When a Fe substitutional on Ta in tantalum diboride (TaB2) [P6/mmm] is calculated with optB86b-vdW on r²SCAN geometries, the magnetic moment of Fe is 0 μB. We ran r²SCAN on Fe diffusing by the vacancy mechanism in aluminium (Al) [Fm-3m] (on the Al sublattice, in a pair with one Al vacancy) and found that its magnetic moment of Fe (in the lowest state) is 2.34 μB, its relaxation volume (in the lowest state) is -11.7 Å³ and its shortest Fe-Al distance (in the lowest state) is 2.74 Å. When Fe diffusing by the vacancy mechanism in dititanium nitride (Ti2N) [P4_2/mnm] (on the Ti sublattice, in a pair with one Ti vacancy) is calculated with RPBE on r²SCAN geometries, the magnetic moment of Fe (in the lowest state) is 1.76 μB.